DFT results

a single Fe adatom at a B step (with a triangular microfacet) of Ag(111) | r2SCAN+rVV10 | distance to the nearest Ag atom (at the step's foot) 2.56 Å | Bader charge (at the step's foot) 0.41 e | magnitude of its Hirshfeld spin moment (at the step's foot) 3.37 μB